{"compound": "Cu4Ni", "space_group": "C2/m", "system": "(100) surface plane, 10.7 Å film", "method": "PW91", "density of states within about 0.2 eV of the Fermi level [states/eV per atom]": 0.483}
{"compound": "rhombohedral elemental bismuth", "system": "(11-20) surface plane, 13.7 Å film", "method": "PBE", "density of states within about 0.2 eV of the Fermi level [states/eV per atom]": 0.315}
{"compound": "PtRh", "space_group": "R-3m", "method": "PBE", "density of states within about 0.2 eV of the Fermi level [states/eV per atom]": 1.661, "mean Fermi velocity [10⁵ m/s]": 4.301}
{"compound": "L1₁-ordered CuPt", "system": "(11-20) surface plane, 8.2 Å film", "method": "PBE", "remark": "doubtful: the k-mesh, or the interpolation on it, may be too coarse", "density of states within about 0.2 eV of the Fermi level [states/eV per atom]": 0.849}
{"compound": "L12 Ni3Fe", "space_group": "Pm-3m", "system": "(111) surface, 8.1 Å film", "method": "PW91", "density of states within about 0.2 eV of the Fermi level [states/eV per atom]": 0.820, "largest spin moment on one atom [μB]": 2.900}
{"compound": "NiRuMo", "space_group": "C2/m", "method": "PBEsol", "density of states within about 0.2 eV of the Fermi level [states/eV per atom]": 1.057}
{"compound": "Cd2SnSe2Te", "space_group": "P3m1", "method": "PBEsol", "density of states within about 0.2 eV of the Fermi level [states/eV per atom]": 0.146}
{"compound": "NiCo2Si6", "space_group": "I4/mmm", "system": "(100) surface plane, 7.6 Å film", "method": "PBEsol", "density of states within about 0.2 eV of the Fermi level [states/eV per atom]": 0.543}
{"compound": "NbRuO4", "space_group": "Cmmm", "system": "(010) surface plane, 9.9 Å film", "method": "PBEsol", "density of states within about 0.2 eV of the Fermi level [states/eV per atom]": 0.728}
{"compound": "Al4Ba", "space_group": "I4/mmm", "method": "PBEsol", "density of states within about 0.2 eV of the Fermi level [states/eV per atom]": 0.268}
{"compound": "tetragonal tungsten monoboride", "system": "(110) surface plane, 5.6 Å film", "method": "PBE", "density of states within about 0.2 eV of the Fermi level [states/eV per atom]": 0.479}
{"compound": "dhcp aluminium", "space_group": "P63/mmc", "system": "(0001) surface plane, 16.5 Å film", "method": "PBEsol+D3(BJ)", "density of states within about 0.2 eV of the Fermi level [states/eV per atom]": 0.418}